First-principles data

With r2SCAN, we obtain for the (10-10) facet of platinum antimonide PtSb2 (P-3m1) (13.8 Å film) a work function of 4.65 eV.
With PBE+D3(BJ), we obtain for a nanosheet of SSeTi (P6_3mc) (1 layer) (remark: doubtful) a work function of 5.38 eV.
Calculations on the ε-Au3In(100) surface (4.7 Å film) with PBE+D3(BJ) yield a work function of 4.53 eV.
With vdW-DF-C09, we obtain for the ordered TiSi0.5Ge0.5(010) surface (Cmmm) (4.3 Å film) a work function of 3.49 eV.
With r2SCAN+rVV10, we obtain for the (001) surface of Ti3Sn (Cmcm) (7.0 Å film) a work function of 4.34 eV.
Calculations on a nanosheet of titanium tin molybdenum selenide Ti2Sn2MoSe10 (C2) (2 layers) with rev-vdW-DF2 (remark: doubtful: the cells may differ in a second way, such as a distortion that only some of them made, so their differences needn't come from the stated change) yield a work function of 5.61 eV.
With r2SCAN, we obtain for the C5NTi6(010) surface (C2/m) (4.5 Å film) a work function of 4.03 eV.
Calculations on the (100) surface of CoNi2Si6 (Immm) (3.8 Å film) with PBEsol yield a work function of 4.72 eV.
Calculations on the Cu(110) surface (6.3 Å film) with PBE yield a work function of 4.22 eV. In experiments on the (110) surface of Cu (Fm-3m), the work function is 4.48 eV (fcc, single crystal, (110) face, photoemission).
With LDA, we obtain for the L12 FeNi3(111) surface (Pm-3m) (6.0 Å film) a work function of 5.11 eV.
Calculations on the (11-20) surface of Hf2CoAuSn2 (R3m) (8.8 Å film) with PBEsol yield a work function of 4.38 eV.
With PBEsol, we obtain for the ordered Si0.5Sn0.5(11-20) surface (P6_3/mmc) (5.7 Å film) a work function of 4.47 eV.